| crystal | space group | theory | remark | result |
|---|---|---|---|---|
| SnRhCoZr | F-43m, no. 216 | r2SCAN | - | partial DOS of Zr 4d states at E_F per eV and Zr atom 0.28; partial DOS of Co 3d states at E_F per eV and Co atom 0.087; partial DOS of Rh 4d states at E_F per eV and Rh atom 0.13; partial DOS of Sn 5s states at E_F per eV and Sn atom 0.005; partial DOS of Sn 5p states at E_F per eV and Sn atom 0.079 |
| CoHoSi | Pnma, no. 62 | r2SCAN | 4f moments left out | logarithmic volume derivative of the magnetic moment 4.08; hydrostatic bulk modulus 99.4 GPa |
| PtY2CaO6 | P2_1/c, no. 14 | r2SCAN | - | effective mass of holes at 12° to the bc-plane normal 1.4 mₑ; m_h* along b 2.0 mₑ; hole effective mass at 12° from the c axis 2.1 mₑ |
| ordered SrMg2.5Zn2.5 | Pmmm, no. 47 | r2SCAN | - | enthalpy of formation -0.13 eV atom⁻¹ |